Calculated properties

mBEEF run on SrRh6Ge3Si [P-6m2, #187], neutral Si self-interstitial, 33 atoms per supercell finished: density of states within about 0.4 eV of the Fermi level = 0.364 states/eV per atom
r2SCAN run on TiTaNb2N4 [P4mm, #99] finished: density of states within about 0.4 eV of the Fermi level = 0.423 states/eV per atom